Relaxed structures from a DFT study of Al(CH3CH(CH2)CH3)2(dmap) adsorbed on Al-terminated NiAl(100)

They can include metastable forms and reference structures, such as a clean host or a free molecule. Learned potentials proposed many of the starting structures, and made any amorphous part.

A slab (Al73C13H30NNi54O), relaxed in rev-vdW-DF2 with the first 72 atoms held:
172
Lattice="12.2214 0 0 0 12.2214 0 0 0 30" pbc="T T F"
Al 2.037 0 6
Al 6.111 0 6
Al 10.184 0 6
Al 0 2.037 6
Al 4.074 2.037 6
Al 8.148 2.037 6
Al 2.037 4.074 6
Al 6.111 4.074 6
Al 10.184 4.074 6
Al 0 6.111 6
Al 4.074 6.111 6
Al 8.148 6.111 6
Al 2.037 8.148 6
Al 6.111 8.148 6
Al 10.184 8.148 6
Al 0 10.184 6
Al 4.074 10.184 6
Al 8.148 10.184 6
Ni 0 0 7.44
Ni 4.074 0 7.44
Ni 8.148 0 7.44
Ni 2.037 2.037 7.44
Ni 6.111 2.037 7.44
Ni 10.184 2.037 7.44
Ni 0 4.074 7.44
Ni 4.074 4.074 7.44
Ni 8.148 4.074 7.44
Ni 2.037 6.111 7.44
Ni 6.111 6.111 7.44
Ni 10.184 6.111 7.44
Ni 0 8.148 7.44
Ni 4.074 8.148 7.44
Ni 8.148 8.148 7.44
Ni 2.037 10.184 7.44
Ni 6.111 10.184 7.44
Ni 10.184 10.184 7.44
Al 2.037 0 8.881
Al 6.111 0 8.881
Al 10.184 0 8.881
Al 0 2.037 8.881
Al 4.074 2.037 8.881
Al 8.148 2.037 8.881
Al 2.037 4.074 8.881
Al 6.111 4.074 8.881
Al 10.184 4.074 8.881
Al 0 6.111 8.881
Al 4.074 6.111 8.881
Al 8.148 6.111 8.881
Al 2.037 8.148 8.881
Al 6.111 8.148 8.881
Al 10.184 8.148 8.881
Al 0 10.184 8.881
Al 4.074 10.184 8.881
Al 8.148 10.184 8.881
Ni 0 0 10.321
Ni 4.074 0 10.321
Ni 8.148 0 10.321
Ni 2.037 2.037 10.321
Ni 6.111 2.037 10.321
Ni 10.184 2.037 10.321
Ni 0 4.074 10.321
Ni 4.074 4.074 10.321
Ni 8.148 4.074 10.321
Ni 2.037 6.111 10.321
Ni 6.111 6.111 10.321
Ni 10.184 6.111 10.321
Ni 0 8.148 10.321
Ni 4.074 8.148 10.321
Ni 8.148 8.148 10.321
Ni 2.037 10.184 10.321
Ni 6.111 10.184 10.321
Ni 10.184 10.184 10.321
Al 0.003 10.177 11.739
Al 2.062 0.009 11.768
Al 6.114 0.004 11.816
Al 10.163 0.008 11.775
Al 0.004 2.041 11.756
Al 4.095 2.012 11.792
Al 8.126 2.044 11.802
Al 2.016 4.075 11.769
Al 6.11 4.051 11.788
Al 10.181 4.076 11.781
Al 4.071 6.118 11.778
Al 8.14 6.119 11.785
Al 12.211 6.107 11.784
Al 2.052 8.132 11.783
Al 10.189 8.145 11.765
Al 6.104 8.155 11.776
Al 4.086 10.184 11.778
Al 8.149 10.199 11.78
Ni 4.048 4.061 13.129
Ni 1.991 10.197 13.133
Ni 0.013 0.004 13.212
Ni 2.011 2.022 13.228
Ni 10.229 2.03 13.203
Ni 8.117 4.154 13.239
Ni 8.122 8.119 13.231
Ni 10.268 10.2 13.178
Ni 12.217 4.054 13.271
Ni 2.006 6.104 13.271
Ni 6.116 6.134 13.276
Ni 10.156 6.12 13.253
Ni 0.016 8.14 13.277
Ni 4.134 8.095 13.326
Ni 6.116 10.165 13.325
Ni 4.109 0.028 13.353
Ni 8.107 0.052 13.36
Ni 6.104 1.948 13.47
Al 3.97 10.167 14.522
Al 8.26 10.17 14.525
Al 12.217 2.019 14.635
Al 4.005 2.107 14.646
Al 8.229 2.137 14.594
Al 2.046 4.061 14.642
Al 6.058 4.089 14.616
Al 10.175 4.076 14.638
Al 4.054 6.027 14.63
Al 12.187 6.097 14.639
Al 2.055 8.164 14.631
Al 10.171 8.169 14.579
Al 0.032 10.193 14.636
Al 2.023 12.194 14.63
Al 10.209 12.215 14.627
Al 6.158 8.151 14.702
Al 8.164 6.096 14.804
Al 6.112 12.098 14.805
O 6.269 8.301 16.553
H 4.802 9.736 16.619
H 7.577 10.315 17.009
N 6.186 11.903 16.989
H 8.2 0.355 17.091
H 6.96 1.651 17.172
Al 7.48 6.937 17.242
H 4.645 1.096 17.327
H 9.293 8.703 17.303
C 5.634 9.38 17.274
H 4.081 11.634 17.254
H 6.591 3.847 17.371
C 7.215 0.632 17.493
C 6.611 10.549 17.494
C 4.89 0.062 17.612
H 5.263 5.846 17.897
H 9.893 7.232 18.037
C 9.025 7.926 18.053
H 8.8 4.514 18.298
C 6.283 5.747 18.32
H 4.299 8.058 18.342
C 6.629 4.256 18.408
H 7.248 0.596 18.596
C 5.004 8.871 18.559
H 6.814 10.665 18.575
H 4.969 0 18.711
H 4.589 3.583 18.805
C 8.046 4.027 18.939
H 10.017 10.404 18.864
H 8.3 2.955 18.991
H 4.456 9.686 19.055
C 5.595 3.499 19.249
H 5.769 8.499 19.257
H 5.838 2.429 19.354
H 6.211 6.145 19.353
C 8.959 8.58 19.446
H 11.061 9.131 19.526
H 7.996 9.118 19.555
C 10.075 9.614 19.63
H 8.15 4.441 19.955
H 5.548 3.927 20.264
H 8.186 6.808 20.47
H 9.956 6.962 20.499
C 9.012 7.529 20.557
H 10.033 10.093 20.622
H 8.957 7.993 21.554

A slab (Al73C13H30NNi54O), relaxed in rev-vdW-DF2 with the first 72 atoms held:
172
Lattice="12.2214 0 0 0 12.2214 0 0 0 30" pbc="T T F"
Al 2.037 0 6
Al 6.111 0 6
Al 10.184 0 6
Al 0 2.037 6
Al 4.074 2.037 6
Al 8.148 2.037 6
Al 2.037 4.074 6
Al 6.111 4.074 6
Al 10.184 4.074 6
Al 0 6.111 6
Al 4.074 6.111 6
Al 8.148 6.111 6
Al 2.037 8.148 6
Al 6.111 8.148 6
Al 10.184 8.148 6
Al 0 10.184 6
Al 4.074 10.184 6
Al 8.148 10.184 6
Ni 0 0 7.44
Ni 4.074 0 7.44
Ni 8.148 0 7.44
Ni 2.037 2.037 7.44
Ni 6.111 2.037 7.44
Ni 10.184 2.037 7.44
Ni 0 4.074 7.44
Ni 4.074 4.074 7.44
Ni 8.148 4.074 7.44
Ni 2.037 6.111 7.44
Ni 6.111 6.111 7.44
Ni 10.184 6.111 7.44
Ni 0 8.148 7.44
Ni 4.074 8.148 7.44
Ni 8.148 8.148 7.44
Ni 2.037 10.184 7.44
Ni 6.111 10.184 7.44
Ni 10.184 10.184 7.44
Al 2.037 0 8.881
Al 6.111 0 8.881
Al 10.184 0 8.881
Al 0 2.037 8.881
Al 4.074 2.037 8.881
Al 8.148 2.037 8.881
Al 2.037 4.074 8.881
Al 6.111 4.074 8.881
Al 10.184 4.074 8.881
Al 0 6.111 8.881
Al 4.074 6.111 8.881
Al 8.148 6.111 8.881
Al 2.037 8.148 8.881
Al 6.111 8.148 8.881
Al 10.184 8.148 8.881
Al 0 10.184 8.881
Al 4.074 10.184 8.881
Al 8.148 10.184 8.881
Ni 0 0 10.321
Ni 4.074 0 10.321
Ni 8.148 0 10.321
Ni 2.037 2.037 10.321
Ni 6.111 2.037 10.321
Ni 10.184 2.037 10.321
Ni 0 4.074 10.321
Ni 4.074 4.074 10.321
Ni 8.148 4.074 10.321
Ni 2.037 6.111 10.321
Ni 6.111 6.111 10.321
Ni 10.184 6.111 10.321
Ni 0 8.148 10.321
Ni 4.074 8.148 10.321
Ni 8.148 8.148 10.321
Ni 2.037 10.184 10.321
Ni 6.111 10.184 10.321
Ni 10.184 10.184 10.321
Al 4.075 6.113 11.738
Al 10.193 0.024 11.801
Al 4.061 2.024 11.772
Al 8.155 2.038 11.775
Al 12.197 2.023 11.791
Al 2.03 4.045 11.769
Al 6.122 4.076 11.779
Al 10.172 4.074 11.778
Al 8.147 6.112 11.782
Al 12.217 6.113 11.752
Al 10.18 8.145 11.752
Al 2.033 8.162 11.764
Al 6.121 8.165 11.789
Al 0.027 10.196 11.774
Al 4.082 10.183 11.784
Al 8.139 10.21 11.785
Al 2.044 12.208 11.793
Al 6.112 12.206 11.78
Ni 4.074 4.113 13.123
Ni 10.206 10.176 13.101
Ni 6.142 2.008 13.193
Ni 0.029 4.115 13.207
Ni 2.023 6.104 13.198
Ni 10.202 6.175 13.233
Ni 0.005 8.125 13.211
Ni 4.055 8.074 13.163
Ni 4.077 0.01 13.308
Ni 1.975 1.967 13.315
Ni 10.071 2.033 13.334
Ni 8.1 4.068 13.308
Ni 6.103 6.11 13.269
Ni 8.156 8.171 13.265
Ni 2.012 10.183 13.338
Ni 6.189 10.235 13.342
Ni 8.124 0.069 13.373
Ni 0.1 12.193 13.371
Al 4.051 2.155 14.539
Al 10.202 4.144 14.539
Al 4.101 10.077 14.526
Al 12.143 2.087 14.564
Al 2.059 4.076 14.633
Al 0.013 6.117 14.641
Al 4.044 6.089 14.637
Al 8.155 6.131 14.603
Al 2.05 8.107 14.62
Al 6.09 8.147 14.633
Al 10.2 8.193 14.646
Al 12.153 10.121 14.631
Al 10.226 12.152 14.618
Al 6.064 0.044 14.678
Al 6.019 4.08 14.691
Al 8.246 10.208 14.658
Al 8.108 2.123 14.778
Al 2.139 12.179 14.779
O 5.734 0.534 16.498
H 4.563 11.075 16.633
Al 6.052 2.427 16.745
H 10.046 3.216 16.728
H 8.786 1 16.782
C 8.296 1.982 16.962
N 2.243 12.136 17.001
H 0.184 0.398 17.129
H 3.575 1.516 17.221
H 1.291 1.81 17.161
H 2.791 10.077 17.208
H 1.045 10.398 17.215
H 8.107 4.765 17.25
C 4.814 11.946 17.282
C 1.142 0.777 17.51
C 9.326 2.971 17.546
C 3.507 0.478 17.588
C 2.02 10.776 17.558
H 7.641 1.68 17.816
C 8.731 4.292 18.028
H 4.284 3.51 18.064
H 6.424 10.839 18.186
H 10.603 1.369 18.299
H 9.531 5.002 18.29
C 5.289 3.208 18.427
H 5.828 4.176 18.492
C 5.535 11.403 18.503
H 1.133 0.763 18.615
H 3.348 0.521 18.681
C 10.158 2.312 18.651
H 2.025 10.824 18.662
H 8.105 4.143 18.919
H 10.97 2.98 18.984
H 4.875 10.722 19.062
H 5.85 12.211 19.179
H 9.531 2.08 19.527
H 4.641 1.659 19.8
C 5.142 2.642 19.85
H 7.153 1.766 19.98
H 3.252 3.668 20.244
C 6.485 2.429 20.552
H 7.008 3.389 20.688
C 4.245 3.548 20.704
H 4.691 4.552 20.794
H 6.345 1.984 21.549
H 4.108 3.145 21.72

A slab (Al73C13H30NNi54O), relaxed in rev-vdW-DF2 with the first 72 atoms held:
172
Lattice="12.2214 0 0 0 12.2214 0 0 0 30" pbc="T T F"
Al 2.037 0 6
Al 6.111 0 6
Al 10.184 0 6
Al 0 2.037 6
Al 4.074 2.037 6
Al 8.148 2.037 6
Al 2.037 4.074 6
Al 6.111 4.074 6
Al 10.184 4.074 6
Al 0 6.111 6
Al 4.074 6.111 6
Al 8.148 6.111 6
Al 2.037 8.148 6
Al 6.111 8.148 6
Al 10.184 8.148 6
Al 0 10.184 6
Al 4.074 10.184 6
Al 8.148 10.184 6
Ni 0 0 7.44
Ni 4.074 0 7.44
Ni 8.148 0 7.44
Ni 2.037 2.037 7.44
Ni 6.111 2.037 7.44
Ni 10.184 2.037 7.44
Ni 0 4.074 7.44
Ni 4.074 4.074 7.44
Ni 8.148 4.074 7.44
Ni 2.037 6.111 7.44
Ni 6.111 6.111 7.44
Ni 10.184 6.111 7.44
Ni 0 8.148 7.44
Ni 4.074 8.148 7.44
Ni 8.148 8.148 7.44
Ni 2.037 10.184 7.44
Ni 6.111 10.184 7.44
Ni 10.184 10.184 7.44
Al 2.037 0 8.881
Al 6.111 0 8.881
Al 10.184 0 8.881
Al 0 2.037 8.881
Al 4.074 2.037 8.881
Al 8.148 2.037 8.881
Al 2.037 4.074 8.881
Al 6.111 4.074 8.881
Al 10.184 4.074 8.881
Al 0 6.111 8.881
Al 4.074 6.111 8.881
Al 8.148 6.111 8.881
Al 2.037 8.148 8.881
Al 6.111 8.148 8.881
Al 10.184 8.148 8.881
Al 0 10.184 8.881
Al 4.074 10.184 8.881
Al 8.148 10.184 8.881
Ni 0 0 10.321
Ni 4.074 0 10.321
Ni 8.148 0 10.321
Ni 2.037 2.037 10.321
Ni 6.111 2.037 10.321
Ni 10.184 2.037 10.321
Ni 0 4.074 10.321
Ni 4.074 4.074 10.321
Ni 8.148 4.074 10.321
Ni 2.037 6.111 10.321
Ni 6.111 6.111 10.321
Ni 10.184 6.111 10.321
Ni 0 8.148 10.321
Ni 4.074 8.148 10.321
Ni 8.148 8.148 10.321
Ni 2.037 10.184 10.321
Ni 6.111 10.184 10.321
Ni 10.184 10.184 10.321
Al 4.073 6.126 11.746
Al 6.119 0.007 11.8
Al 10.171 0.033 11.797
Al 4.079 2.031 11.761
Al 8.174 2.063 11.817
Al 12.192 2.05 11.803
Al 2.002 4.069 11.766
Al 6.15 4.071 11.785
Al 10.173 4.06 11.841
Al 8.162 6.079 11.806
Al 12.199 6.092 11.79
Al 10.184 8.122 11.777
Al 2.045 8.158 11.757
Al 6.109 8.152 11.769
Al 0.004 10.178 11.753
Al 4.066 10.177 11.766
Al 8.156 10.197 11.762
Al 2.045 12.22 11.766
Ni 4.059 4.094 13.136
Ni 6.139 2.037 13.241
Ni 2.057 6.135 13.174
Ni 6.076 6.128 13.187
Ni 0.023 8.17 13.18
Ni 8.156 8.152 13.22
Ni 6.105 10.177 13.197
Ni 10.201 10.172 13.232
Ni 0.011 12.178 13.152
Ni 4.062 12.21 13.234
Ni 8.146 0.043 13.294
Ni 2.053 2.042 13.257
Ni 4.054 8.141 13.269
Ni 2.039 10.164 13.268
Ni 12.192 4.065 13.369
Ni 10.175 6.064 13.369
Ni 10.104 2.1 13.506
Ni 8.202 4.029 13.495
Al 0.029 1.938 14.595
Al 4.107 2.059 14.582
Al 2.079 4.104 14.585
Al 6.028 4.112 14.598
Al 4.063 6.096 14.631
Al 0.066 6.182 14.605
Al 8.066 6.156 14.633
Al 2.022 8.132 14.65
Al 6.111 8.159 14.639
Al 10.209 8.153 14.609
Al 0.004 10.185 14.645
Al 4.086 10.173 14.614
Al 8.136 10.187 14.565
Al 2.027 12.213 14.615
Al 10.23 12.183 14.624
Al 6.047 12.149 14.721
Al 8.021 1.972 14.807
Al 10.262 4.122 14.872
O 7.711 1.995 16.654
H 7.969 4.016 16.827
H 3.57 12.174 17.032
H 0.016 2.929 17.124
N 10.474 4.124 17.07
H 0.305 4.693 17.087
Al 6.641 0.483 17.225
H 10.055 2.066 17.243
H 8.739 11.309 17.169
H 10.704 6.22 17.279
C 8.171 3.119 17.445
H 9.018 5.666 17.379
C 11.882 3.902 17.494
C 9.681 3.007 17.678
C 10.051 5.423 17.662
H 4.681 2.054 17.799
C 7.996 11.44 17.988
C 3.793 0.107 18.111
H 7.527 10.441 18.103
C 4.988 1.069 18.209
H 4.96 10.476 18.181
H 2.275 1.663 18.288
H 6.319 3.391 18.541
H 1.661 0.02 18.619
H 11.938 3.909 18.597
H 3.25 10.273 18.626
H 10.665 10.929 18.602
C 2.526 0.692 18.746
C 7.389 3.254 18.739
C 4.113 10.954 18.701
H 9.907 2.992 18.761
H 10.132 5.373 18.762
H 9.153 0.589 19.205
H 5.207 1.248 19.282
H 7.753 4.135 19.289
C 8.764 11.774 19.279
H 7.524 2.374 19.387
H 9.653 9.805 19.538
C 9.98 10.856 19.462
H 2.675 0.858 19.826
H 4.384 11.042 19.767
H 6.988 0.161 20.412
H 10.548 11.103 20.375
C 7.85 11.705 20.504
H 7.45 10.683 20.621
H 8.392 11.961 21.428

A slab (Al73C13H30NNi54O), relaxed in rev-vdW-DF2 with the first 72 atoms held:
172
Lattice="12.2214 0 0 0 12.2214 0 0 0 30" pbc="T T F"
Al 2.037 0 6
Al 6.111 0 6
Al 10.184 0 6
Al 0 2.037 6
Al 4.074 2.037 6
Al 8.148 2.037 6
Al 2.037 4.074 6
Al 6.111 4.074 6
Al 10.184 4.074 6
Al 0 6.111 6
Al 4.074 6.111 6
Al 8.148 6.111 6
Al 2.037 8.148 6
Al 6.111 8.148 6
Al 10.184 8.148 6
Al 0 10.184 6
Al 4.074 10.184 6
Al 8.148 10.184 6
Ni 0 0 7.44
Ni 4.074 0 7.44
Ni 8.148 0 7.44
Ni 2.037 2.037 7.44
Ni 6.111 2.037 7.44
Ni 10.184 2.037 7.44
Ni 0 4.074 7.44
Ni 4.074 4.074 7.44
Ni 8.148 4.074 7.44
Ni 2.037 6.111 7.44
Ni 6.111 6.111 7.44
Ni 10.184 6.111 7.44
Ni 0 8.148 7.44
Ni 4.074 8.148 7.44
Ni 8.148 8.148 7.44
Ni 2.037 10.184 7.44
Ni 6.111 10.184 7.44
Ni 10.184 10.184 7.44
Al 2.037 0 8.881
Al 6.111 0 8.881
Al 10.184 0 8.881
Al 0 2.037 8.881
Al 4.074 2.037 8.881
Al 8.148 2.037 8.881
Al 2.037 4.074 8.881
Al 6.111 4.074 8.881
Al 10.184 4.074 8.881
Al 0 6.111 8.881
Al 4.074 6.111 8.881
Al 8.148 6.111 8.881
Al 2.037 8.148 8.881
Al 6.111 8.148 8.881
Al 10.184 8.148 8.881
Al 0 10.184 8.881
Al 4.074 10.184 8.881
Al 8.148 10.184 8.881
Ni 0 0 10.321
Ni 4.074 0 10.321
Ni 8.148 0 10.321
Ni 2.037 2.037 10.321
Ni 6.111 2.037 10.321
Ni 10.184 2.037 10.321
Ni 0 4.074 10.321
Ni 4.074 4.074 10.321
Ni 8.148 4.074 10.321
Ni 2.037 6.111 10.321
Ni 6.111 6.111 10.321
Ni 10.184 6.111 10.321
Ni 0 8.148 10.321
Ni 4.074 8.148 10.321
Ni 8.148 8.148 10.321
Ni 2.037 10.184 10.321
Ni 6.111 10.184 10.321
Ni 10.184 10.184 10.321
Al 4.073 6.126 11.746
Al 6.119 0.006 11.8
Al 10.172 0.032 11.797
Al 4.079 2.031 11.761
Al 8.174 2.063 11.817
Al 12.192 2.05 11.802
Al 2.003 4.069 11.766
Al 6.15 4.07 11.786
Al 10.174 4.06 11.841
Al 8.162 6.079 11.807
Al 12.199 6.092 11.79
Al 10.184 8.121 11.777
Al 2.045 8.157 11.758
Al 6.109 8.151 11.769
Al 0.004 10.178 11.753
Al 4.065 10.177 11.765
Al 8.155 10.196 11.761
Al 2.045 12.22 11.766
Ni 4.059 4.093 13.136
Ni 6.139 2.036 13.242
Ni 2.057 6.135 13.174
Ni 6.076 6.128 13.188
Ni 0.023 8.169 13.18
Ni 8.155 8.151 13.221
Ni 6.104 10.175 13.195
Ni 10.2 10.172 13.234
Ni 0.013 12.178 13.152
Ni 4.062 12.209 13.233
Ni 8.147 0.042 13.293
Ni 2.054 2.042 13.255
Ni 4.053 8.14 13.269
Ni 2.038 10.165 13.269
Ni 12.193 4.066 13.37
Ni 10.175 6.064 13.37
Ni 10.105 2.1 13.504
Ni 8.203 4.029 13.496
Al 0.03 1.938 14.594
Al 4.107 2.058 14.583
Al 2.08 4.103 14.585
Al 6.028 4.11 14.599
Al 4.063 6.095 14.63
Al 0.066 6.182 14.605
Al 8.067 6.156 14.635
Al 2.021 8.132 14.649
Al 6.11 8.159 14.639
Al 10.208 8.152 14.61
Al 0.004 10.185 14.645
Al 4.086 10.173 14.614
Al 8.133 10.187 14.563
Al 2.029 12.213 14.616
Al 10.231 12.184 14.622
Al 6.047 12.147 14.719
Al 8.022 1.97 14.806
Al 10.263 4.12 14.872
O 7.715 1.988 16.654
H 7.972 4.009 16.835
H 3.575 12.159 17.05
H 0.02 2.92 17.122
N 10.478 4.116 17.07
H 0.309 4.685 17.085
Al 6.649 0.471 17.222
H 10.061 2.058 17.238
H 8.759 11.316 17.155
H 10.707 6.211 17.284
C 8.176 3.109 17.448
H 9.022 5.657 17.383
C 11.887 3.894 17.493
C 9.687 2.997 17.677
C 10.055 5.413 17.666
H 4.691 2.037 17.814
C 8.011 11.429 17.971
C 3.805 0.091 18.128
H 7.552 10.423 18.07
C 5.001 1.052 18.219
H 4.971 10.458 18.19
H 2.293 1.651 18.317
H 1.674 0.009 18.646
H 6.328 3.376 18.552
H 11.943 3.9 18.596
H 3.263 10.257 18.644
H 10.678 10.923 18.591
C 7.399 3.238 18.746
C 4.127 10.937 18.715
C 2.544 0.678 18.771
H 9.916 2.978 18.759
H 10.137 5.362 18.765
H 9.154 0.566 19.216
H 5.227 1.228 19.291
H 7.764 4.117 19.299
C 8.771 11.748 19.271
H 7.537 2.354 19.389
C 9.991 10.834 19.447
H 9.669 9.78 19.507
H 4.404 11.024 19.78
H 2.699 0.84 19.851
H 6.987 0.111 20.405
H 10.553 11.07 20.366
C 7.85 11.654 20.491
H 7.451 10.63 20.586
H 8.386 11.895 21.422

A slab (Al73C13H30NNi54O), relaxed in rev-vdW-DF2 with the first 72 atoms held:
172
Lattice="12.2214 0 0 0 12.2214 0 0 0 30" pbc="T T F"
Al 2.037 0 6
Al 6.111 0 6
Al 10.184 0 6
Al 0 2.037 6
Al 4.074 2.037 6
Al 8.148 2.037 6
Al 2.037 4.074 6
Al 6.111 4.074 6
Al 10.184 4.074 6
Al 0 6.111 6
Al 4.074 6.111 6
Al 8.148 6.111 6
Al 2.037 8.148 6
Al 6.111 8.148 6
Al 10.184 8.148 6
Al 0 10.184 6
Al 4.074 10.184 6
Al 8.148 10.184 6
Ni 0 0 7.44
Ni 4.074 0 7.44
Ni 8.148 0 7.44
Ni 2.037 2.037 7.44
Ni 6.111 2.037 7.44
Ni 10.184 2.037 7.44
Ni 0 4.074 7.44
Ni 4.074 4.074 7.44
Ni 8.148 4.074 7.44
Ni 2.037 6.111 7.44
Ni 6.111 6.111 7.44
Ni 10.184 6.111 7.44
Ni 0 8.148 7.44
Ni 4.074 8.148 7.44
Ni 8.148 8.148 7.44
Ni 2.037 10.184 7.44
Ni 6.111 10.184 7.44
Ni 10.184 10.184 7.44
Al 2.037 0 8.881
Al 6.111 0 8.881
Al 10.184 0 8.881
Al 0 2.037 8.881
Al 4.074 2.037 8.881
Al 8.148 2.037 8.881
Al 2.037 4.074 8.881
Al 6.111 4.074 8.881
Al 10.184 4.074 8.881
Al 0 6.111 8.881
Al 4.074 6.111 8.881
Al 8.148 6.111 8.881
Al 2.037 8.148 8.881
Al 6.111 8.148 8.881
Al 10.184 8.148 8.881
Al 0 10.184 8.881
Al 4.074 10.184 8.881
Al 8.148 10.184 8.881
Ni 0 0 10.321
Ni 4.074 0 10.321
Ni 8.148 0 10.321
Ni 2.037 2.037 10.321
Ni 6.111 2.037 10.321
Ni 10.184 2.037 10.321
Ni 0 4.074 10.321
Ni 4.074 4.074 10.321
Ni 8.148 4.074 10.321
Ni 2.037 6.111 10.321
Ni 6.111 6.111 10.321
Ni 10.184 6.111 10.321
Ni 0 8.148 10.321
Ni 4.074 8.148 10.321
Ni 8.148 8.148 10.321
Ni 2.037 10.184 10.321
Ni 6.111 10.184 10.321
Ni 10.184 10.184 10.321
Al 8.159 6.111 11.742
Al 10.175 0.009 11.775
Al 4.094 2.02 11.792
Al 8.146 2.023 11.773
Al 12.213 2.032 11.776
Al 2.041 4.09 11.768
Al 6.098 4.05 11.767
Al 10.201 4.065 11.783
Al 0.003 6.122 11.781
Al 4.074 6.105 11.752
Al 10.186 8.143 11.768
Al 2.03 8.151 11.782
Al 6.109 8.171 11.775
Al 4.062 10.207 11.799
Al 8.131 10.182 11.782
Al 12.212 10.189 11.788
Al 2.055 12.22 11.789
Al 6.104 12.22 11.812
Ni 2.045 2.057 13.133
Ni 8.136 4.111 13.111
Ni 0.008 4.088 13.244
Ni 4.093 4.107 13.244
Ni 6.108 6.1 13.206
Ni 4.084 8.108 13.185
Ni 8.132 8.058 13.205
Ni 1.949 10.21 13.247
Ni 10.211 10.219 13.227
Ni 8.159 -0.001 13.322
Ni 6.078 2.008 13.346
Ni 10.231 1.987 13.323
Ni 2.075 6.109 13.258
Ni 10.197 6.107 13.313
Ni 12.209 8.173 13.282
Ni 12.189 12.207 13.29
Ni 6.05 10.228 13.354
Ni 4.153 0.01 13.458
Al 8.159 2.147 14.52
Al 8.151 10.083 14.525
Al 2.018 0.048 14.616
Al 0.076 2.058 14.627
Al 4.001 2.104 14.645
Al 2.046 4.061 14.643
Al 6.146 4.089 14.634
Al 10.171 4.055 14.637
Al 0.039 6.116 14.603
Al 4.098 6.128 14.64
Al 8.131 6.054 14.63
Al 6.11 8.127 14.629
Al 2.048 8.15 14.633
Al 10.159 8.184 14.575
Al 3.972 10.105 14.592
Al 10.164 12.183 14.698
Al 6.222 0.007 14.797
Al 0.007 10.164 14.823
H 8.59 1.324 16.628
O 10.025 12.078 16.551
H 10.122 8.178 16.759
H 8 10.77 16.982
N 6.417 12.164 16.984
H 5.731 10.154 17.091
H 6.698 2.047 17.247
H 4.442 11.402 17.167
C 8.943 0.485 17.274
H 5.011 1.491 17.324
Al 11.428 10.923 17.253
H 2.316 11.851 17.387
C 5.46 11.141 17.49
C 7.77 11.729 17.482
C 6.044 1.241 17.607
H 11.467 6.289 17.643
H 0.219 7.785 17.597
H 0.299 0.969 17.825
C 10.303 8.125 17.881
H 8.967 6.396 18.026
C 11.571 7.301 18.072
H 8.154 7.968 18.233
H 1.641 9.659 18.294
C 0.388 12.181 18.273
H 10.266 1.798 18.368
C 10.475 9.558 18.394
C 1.874 11.831 18.411
C 9.079 7.408 18.451
C 9.445 1.098 18.57
H 9.481 9.973 18.647
H 5.493 11.112 18.593
H 7.655 11.513 18.561
H 6.107 1.161 18.706
H 2.546 1.649 18.807
C 2.07 10.419 18.968
H 8.629 1.648 19.062
H 11.793 7.191 19.147
H 3.134 10.171 19.11
H 12.187 0.051 19.296
H 9.802 0.322 19.264
C 2.616 0.648 19.26
H 3.682 0.4 19.391
H 11.021 9.52 19.357
H 9.17 7.315 19.546
H 1.572 10.319 19.948
H 2.164 0.704 20.265
